Simulation summary

| formula | symmetry | system | method | remark | result |
|---|---|---|---|---|---|
| intermetallic Ti2V3Cu | R-3m | - | DFT (PBEsol) | - | DOS near EF (about ±0.4 eV) 1.179 states/eV per atom |
| ordered Sn0.25Ge0.5Si0.25Se2 | P-4 | neutral antisite Sn on the Si sublattice (Sn_Si), 48-atom cell, chemical potentials of the pure elements | TM | doubtful: it includes the strain energy of another functional's geometry | formation energy E_f 0.2 eV |
| Pb4Cd3SnSe8 | Pm | neutral Sn-on-Pb antisite (site 1 of 4), 32-atom cell, from the pure elements | hybrid DFT (HSE06) | - | formation energy E_f 0.4 eV |
| Mo4Rh5Zn | P4/mmm | - | DFT (r2SCAN) | - | a-axis length 2.755 Å; c-axis lattice parameter 18.80 Å; mass density 11.21 g/cm3; ⟨dNN⟩ 2.691 Å; closest atom–atom distance 2.635 Å |
| intermetallic Ir6CoGa5 | Immm | - | MACE-MPA-0 (machine-learned potential) | without LO-TO splitting | highest optical phonon frequency at Γ 217 1/cm |
| intermetallic V11Ru | C2/m | vanadium-site Hf (Hf_V) (site 3 of 5), substitution level 1/22 | hybrid DFT (HSE06) | - | DOS near EF (about ±0.4 eV) 0.929 states/eV per atom |
| Pb3ZnSTe3 | Amm2 | (010) face, 11.8 Å slab | hybrid DFT (HSE06) | - | ionisation energy 5.2 eV |
| ordered Hg0.5Zn0.5S | Pmn2_1 | (110) face, 10.6 Å slab | hybrid DFT (HSE06) | - | ionisation energy 6.5 eV |
| In2BP3 | I-4m2 | In-site Zn (Zn_In), substitution level 1/10 | mBJ | doubtful: the moment doesn't fit the electron count, so bands are partly filled on this k-mesh | total spin moment ms of the cell 0.852 μB; maximum local spin moment 0.061 μB |
| intermetallic NbMoCo4 | P-3m1 | (10-10) face, 12.1 Å slab | DFT (PBEsol) | - | vacuum work function 4.4 eV |
| intermetallic KLi2AcBi2 | P-3m1 | (11-20) face, 7.3 Å slab | hybrid DFT (HSE06) | - | calculated minimum direct energy gap 0.955 eV |
| ordered TiPtS0.5Se3.5 | P3m1 | Se-site Cl (Cl_Se) (site 6 of 7), substitution level 1/21 | r2SCAN+SOC | - | DOS near EF (about ±0.4 eV) 0.354 states/eV per atom |
| ordered Hf0.5Ti0.5Si0.5Ge0.5 | P2_1/m | (010) face, 3.7 Å slab | DFT (r2SCAN) | - | vacuum work function 4.1 eV |
| copper phosphide (Cu2P) | - | slab model of the (111) surface, ca. 12 Å thick | hybrid DFT (HSE06) | - | calculated energy band gap 0.0 eV |
| intermetallic MoMn2Ga | P4/mmm | (110) face, 6.3 Å slab | DFT (PBEsol) | doubtful | DOS near EF (about ±0.2 eV) 0.893 states/eV per atom; degree of spin polarisation around EF -51.04 %; maximum local spin moment 1.937 μB |
| beta-niobium hemicarbide | - | Nb-site Rh (Rh_Nb), substitution level 1/18 | r2SCAN+SOC | - | DOS near EF (about ±0.4 eV) 0.425 states/eV per atom |